Computed values

TiSi3C4 (space group Amm2), neutral Li interstitial, 64-atom cell / r2SCAN meta-GGA / largest shift of a host atom: 0.104 Å
SrRhF6 (space group No. 166), H_{i}× center, 24-atom supercell / r2SCAN meta-GGA / largest shift of a host atom: 0.438 Å
Ag3VS3Se (space group No. 160), Ag_{i}× center, 32-atom supercell / DFT (PBEsol) / largest shift of a host atom: 0.182 Å
NbIr7 (space group No. 225), C_{i}× center, 32-atom supercell / r2SCAN meta-GGA / largest shift of a host atom: 0.188 Å
Pt4Pd4Bi (space group No. 139), H_{i}× center, 27-atom supercell / r2SCAN meta-GGA / largest shift of a host atom: 0.045 Å
CaLaAuGe (space group No. 216), B_{i}× center, 32-atom supercell / r2SCAN meta-GGA / largest shift of a host atom: 0.473 Å
CrNiGe (space group No. 63), O_{i}× center, 24-atom supercell / DFT (PBEsol) / largest shift of a host atom: 0.367 Å
Ag3TaSe2Te2 (space group No. 35), Ta_{i}× center, 32-atom supercell / DFT (PBEsol) / largest shift of a host atom: 0.662 Å